Computed values

When Re2FePt (P-6m2, hexagonal) is calculated with r2SCAN meta-GGA, the cell volume per atom is 14 Å3/atom. When Ta4P (Cmcm, orthorhombic) (non-spin-polarized) is calculated with r²SCAN+rVV10, the mass density is 14.98 g/cm3, the E_coh is 7.87 eV atom⁻¹ and the DOS at EF is 0.471 per eV per atom. When Ni5Pt7 (P4/mmm, tetragonal) (double counting: fixed, bands: r2scan, kelvin: 600) is calculated with r²SCAN+DMFT at 600 K with a fixed double counting, paramagnetic, the band gap of the paramagnetic state from DMFT is 0.0 eV. We ran r2SCAN meta-GGA on ZrSnGe2 (Cmcm) and found that its mass density is 7.06 g/cm3, its energy above the convex hull of competing phases is 107 meV per atom, its E_coh is 4.54 eV atom⁻¹ and its DOS at EF is 0.26 per eV per atom. We ran r2SCAN meta-GGA on Nb6Mn6BeSi5 (P-62m) and found that its shear modulus of elasticity is 117 GPa and its Young modulus is 283 GPa. When Cd3IrO6 (Ia-3, cubic) (transition: Néel) is calculated with HSE06 fit to orders, the mean-field Néel temperature T_N from HSE06 energy mapping is 209 K, the paramagnetic Curie temperature θp by energy-mapping analysis with HSE06 is -185 K, the magnon bandwidth from HSE06 energy mapping is 37 meV and the spin-wave velocity (HSE06, total-energy mapping) is 16.6 km/s. We ran r2SCAN meta-GGA on hexagonal antiperovskite Ba3SbN (P63/mmc) and found that its cell volume per atom is 33 Å3/atom. We ran r2SCAN meta-GGA on Ga8Si (Pmna, orthorhombic) and found that its E_f is 0.0 eV atom⁻¹. When Nb6GaC4 (Cmcm, orthorhombic) is calculated with PBEsol+DMFT at 600 K with a fixed double counting, the proportion of states on the magnetic ions at the poorer edge of the DMFT band gap, defined as 0 if the gap is absent or set by a broad band is 0.00 %. When Zr2Mn2Rh6Ga3Sn (R3m) is calculated with r2SCAN meta-GGA, the E_f is -0.7 eV atom⁻¹. We ran r2SCAN meta-GGA on Cu3Si3B2 (P-1) and found that its theoretical Eg is 0.0 eV. We ran r2SCAN meta-GGA on HfFeNi4 (F-43m, cubic) and found that its cell volume per atom is 12 Å3/atom. We ran r²SCAN+rVV10 on Sc2S5 (C2/c, monoclinic) and found that its E_f is -1.5 eV atom⁻¹. We ran r2SCAN meta-GGA on Y6CrGe (P4/mmm) and found that its theoretical Eg is 0.0 eV. We ran r2SCAN meta-GGA on LiBe2AlO4 (I-4, tetragonal) and found that its shear modulus of elasticity is 103 GPa and its Young modulus is 257 GPa. We ran DD-RSH-CAM on beryllium metaphosphate (I-42d, tetragonal) and found that its offset of the lowest direct gap above the band gap calculated with DD-RSH-CAM is 0.00 eV. When Ag2RhSiSe5 (C2/m, monoclinic) is calculated with r²SCAN+rVV10, the cell volume per atom is 23 Å3/atom. When Na2FeOsO6 (P21/c, monoclinic) is calculated with the RPA on the volume (on r²SCAN's orbitals), the V0 (RPA) is 10.98 Å3/atom. We ran r2SCAN meta-GGA on VCrGaN (Pmma, orthorhombic) and found that its E_f is -0.7 eV atom⁻¹. When Y3Se2S (Immm) is calculated with r2SCAN meta-GGA, the magnetic moment is 0.0 Bohr magnetons per atom. When LaTiAs2 (Cmcm, orthorhombic) is calculated with r²SCAN+rVV10, the magnetic moment is 0.0 Bohr magnetons per atom. We ran r²SCAN+rVV10 on La2ZnNiS6 (P1) (remark: the magnetic order is undecided) and found that its magnetic moment is 0.0 Bohr magnetons per atom. We ran DFT (PBEsol) on scandium monoboride (R-3m, rhombohedral) and found that its magnetic moment is 0.0 Bohr magnetons per atom. When Nb6VGe (201) (Pm-3, cubic) is calculated with r2SCAN meta-GGA, the surface energy γ is 2.4 J m⁻².